We ran r2SCAN with HSE06 band edges on LaPd₃ on a BeTe (110) substrate (remark: this method failed its lab check) and found that its φBn is 1.48 eV and its φBp is 0.93 eV.
When a vertical ZrS₃/In2Se3-oct heterostructure of monolayers is calculated with r2SCAN+rVV10 with HSE06 band edges, the conduction band discontinuity ΔEc (positive if higher in the top layer) is 0.751 eV.